First-principles data

Calculations on a neutral Ga vacancy (next to 6 Ga) in Zn3Ga5 (R-3m) (32-atom cell) with PBEsol yield an electronic density of states near the Fermi level (within about 0.4 eV) of 0.353 states/eV per atom.

Calculations on an orthorhombic gallium(II) oxide(110) slab (Imm2, no. 44) (8.6 Å thin film) with PBEsol yield a specific surface energy of 1.9 J m⁻².

Calculations on monoclinic Co2Lu2Y2Mg3 (P2/m, no. 10) with PET-OMat-S (machine-learned potential) yield a cell volume per atom of 23 Å3/atom.

Calculations on a cubic AlAgPdHf(110) slab (F-43m, no. 216) (11.4 Å thin film) with rev-vdW-DF2 yield a specific surface energy of 1.6 J m⁻².

With HSE06, we obtain for the (10-10) surface of Sc3Pt2Ga3 (P-62m) (12.2 Å film) an E_vac − E_F of 3.6 eV.

With PBEsol, we obtain for an orthorhombic BiRhCa(100) slab (Pnma, no. 62) (3.6 Å thin film) a specific surface energy of 0.8 J m⁻².

Calculations on CuAg3 (P63/mmc) with optB88-vdW yield a cell volume per atom of 16 Å3/atom.

With WC, we obtain for an orthorhombic PtLa2As(110) slab (Cmcm, no. 63) (8.1 Å thin film) (remark: doubtful: it includes the strain energy of another functional's geometry) a specific surface energy of 1.2 J m⁻².

Calculations on a Sb-on-Si substitution (Sb_Si) in trigonal dimagnesium silicate (P-3m1, no. 164) (site fraction 1/6) with rMGGAC yield a total spin magnetic moment of the cell of 1.005 μB and a maximum site-projected spin moment of 0.229 μB.

Calculations on a P-on-Sb substitution (P_Sb) in a sheet of GeSbTe3 (site fraction 1/8) with r²SCAN+SOC yield an electronic density of states near the Fermi level (within about 0.4 eV) of 0.466 states/eV per atom.

With rev-vdW-DF2, we obtain for a trigonal mercury polonide(10-10) slab (P3121, no. 152) (13.3 Å thin film) (remark: doubtful: it includes the strain energy of another functional's geometry) a specific surface energy of 0.5 J m⁻².

Calculations on a Ti-on-Zn substitution (Ti_Zn) (site 1 of 3) in 6H-zinc monosulfide (site fraction 1/18) with r²SCAN yield a unit cell dimension a of 3.821 Å, a c of 18.76 Å, an average of the 4 shortest interatomic distances from the doping site of 2.440 Å and a per-atom volume change ΔV/V_0 of 1.180 %.

With HISS, we obtain for the (010) surface of Ba2TiS3Se (Immm) (4.9 Å film) a calculated E_g^dir of 2.639 eV.

Calculations on In2GaAlO6 (R-3) with HSE06 yield a hole eff. mass (directional harmonic avg.) of 1.329 m0.

Calculations on an orthorhombic In4ZnBa(110) slab (Cmcm, no. 63) (9.0 Å thin film) with HSE06 (remark: doubtful) yield an electronic density of states near the Fermi level (within about 0.2 eV) of 0.322 states/eV per atom.

With PBEsol, we obtain for a Cl-on-O substitution (Cl_O) (4-fold site) in orthorhombic Nb4BaO6 (Cmmm, no. 65) (site fraction 1/18) an electronic density of states near the Fermi level (within about 0.4 eV) of 0.320 states/eV per atom.

With r²SCAN, we obtain for an Y-on-Ba substitution (Y_Ba) (8-fold site) in monoclinic Sn2Zn2Ba3 (C2/m, no. 12) (site fraction 1/12) an energy of substitution of 0.2 eV.

With r²SCAN+D3(BJ)-ATM, we obtain for Sc4In2O (I4/mmm) a cell volume per atom of 20 Å3/atom.

Calculations on cubic Pt3NiTi4Ge4 (P-43m, no. 215) with SevenNet-0 (machine-learned potential) yield a transverse sound velocity v_t of the polycrystalline aggregate of 1.649 km s⁻¹ and a Debye temperature derived from elastic moduli of 215.4 K.

Calculations on a neutral La vacancy (site 2 of 2) in La2GeMoO8 (I-4) (24-atom cell) with r²SCANh yield a calculated width of the largest electronic gap close to E_F of 2.236 eV, a calculated energy gap between occupied and unoccupied states of 0.359 eV, a total spin magnetic moment of the cell of 3 μB and a maximum site-projected spin moment of 0.649 μB.

With LDA, we obtain for a neutral Pb-site vacancy (V_Pb) in hexagonal Pb3Zr5O (P63/mcm, no. 193) (36 atoms per supercell, pure elements as reference) (remark: doubtful: it includes the strain energy of another functional's geometry) an energy of formation of 3.1 eV.

With PBEsol, we obtain for the (001) surface of NdTiGe (P4/nmm) (7.8 Å film) a ⟨d_NN⟩ of 2.802 Å, a slab thickness d between the centres of the outermost atoms of 5.369 Å and a closest atom–atom distance of 2.698 Å.

Calculations on a (110) surface slab of BiCuCa (thickness ~9 Å, Sr replacing the outermost Ca atoms) with PBEsol yield an E_vac − E_F of 2.7 eV.

Calculations on Ti3Co4Cu (R-3m) with PBEsol yield an electronic density of states near the Fermi level (within about 0.4 eV) of 0.777 states/eV per atom.